DFT results

* gaseous GaF3(C2H4), name: (ethylene)trifluorogallium: CCSD(T)//ωB97X-D3(BJ) (remark: not checked against measurements) vertical ionization energy 12.61 eV, adiabatic ionization energy (the cation is in loosely held pieces) 10.68 eV, adiabatic electron affinity (the anion is rearranged) 1.79 eV, anion vertical detachment energy (the anion is rearranged) 3.21 eV
* gaseous GeMeF2, name: difluoro(methyl)germanium: PBE0-D3(BJ)//ωB97X-D3(BJ) (remark: not checked against measurements) vertical ionization energy 9.46 eV, adiabatic ionization energy 8.28 eV, vertical electron affinity 1.72 eV, adiabatic electron affinity 2.38 eV, anion vertical detachment energy 2.83 eV